First-principles data

Compound & Space group & System & Functional & Remark & Mean in-plane stress, positive in tension [GPa] \\
\hline
CdGeO$_4$Pb & Pmc2$_1$ & under biaxial strain of +0.8% in the (100) plane & MACE-MPA-0 (machine-learned potential) & - & 3.421 \\
Cs4Cu3Ag & Pmm2 & +2% biaxial strain in the (001) plane & r2SCAN & - & 0.389 \\
Ba$_2$Bi$_3$PZn$_4$ & C222 & under biaxial strain of -1.5% in the (001) plane & HSE06 & - & -1.704 \\
C$_3$Si$_4$Sn$_3$ & R3m & under biaxial strain of +2% in the (0001) plane & HISS & - & 4.432 \\
F$_2$Sr$_2$Te$_2$Zn & P$\bar{4}$m2 & under biaxial strain of +2.4% in the (100) plane & TM & - & 2.292 \\
Fe2GaV & Fm-3m & -2.25% biaxial strain in the (001) plane & r2SCAN & - & -11.00 \\
antimonselite (Sb$_2$Se$_3$) & - & under biaxial strain of -2% in the (010) plane & r2SCAN+D3(BJ) & - & -0.979 \\
O$_2$Si & Cc & under biaxial strain of +1.6% in the (010) plane & BKS (force field) & doubtful: it relaxed to a cell whose proportions differ from the given one's by over 8% & 2.419 \\